Computed values

RbSn2VF8 (P-1) by r2SCAN+U+rVV10 → effective valence band density of states (300 K) 2.2e+20 cm⁻³, ΔE to next VB (same spin) 0.02 eV, E_VBM − E_VBM(opposite spin) 0.54 eV
KNaAgPS4 (I-4) by r²SCAN → cell volume per atom 23.7 A^3/atom
LaSe2F (Pm) by r2SCAN+rVV10 shifted to the HSE06 gap → real part of the refractive index for E ∥ b at 589 nm 2.20, RI at 589 nm (vibration direction 47° from a) 2.48, refractive index at 589 nm at 37° to the c axis 2.67
Ca₃SbP (C2/m, #12) by r2SCAN+rVV10 → electron effective mass m* 1.00 m0
Sc4AuGeC2 (P-6m2) by r²SCAN → mean energy of the filled germanium 4p states measured from the Fermi level -2.08 eV, occupation n_2p per C atom 3.5, mean energy of the filled carbon 2p states measured from the Fermi level -2.14 eV
Pb₃I₂O₆Cl₄ (C2/c, #15) by r²SCAN → avg. Bader charge (Pb) 1.46 e, avg. Bader charge (I) 2.64 e, avg. Bader charge (Cl) -0.70 e, avg. Bader charge (O) -1.15 e
Sn₂Ni₅Ba (Immm, #71) by r²SCAN → shortest Ni–Ni distance 2.33 Å, Ni–Sn nearest-neighbor distance 2.49 Å, Ba–Ni nearest-neighbor distance 3.18 Å
Cu₂PtPd (P4/mmm, #123) by r²SCAN → bare Drude plasma energy 6.65 eV, Q_LSP (−ε′/ε″) at 633 nm 0.54, solar-weighted absorptance of an optically thick sample 31 %, T_lum (film thickness 10 nm) 26 %, hyperbolic bandwidth 0.00 eV, average interband dielectric loss factor ε″ over the 800–2500 nm band 31
Mn6OF11 (C2) by r2SCAN+U → magnetic moment per atom 0.50 Bohr magnetons per atom
SrNdH5 (I41md) by r²SCAN → Nd–H nearest-neighbor distance 2.35 Å, shortest H–H distance 2.42 Å, Sr–H nearest-neighbor distance 2.47 Å
RuInI₆ (C2, #5) by r2SCAN+rVV10 → magnitude of the Ru spin magnetic moment with spin-orbit coupling 0.71 μB, total ms (with SOC) 0.97 μB per formula unit
UNaS₃ (P2₁/m, #11) by r2SCAN+rVV10 → magnetic moment per atom 0.00 Bohr magnetons per atom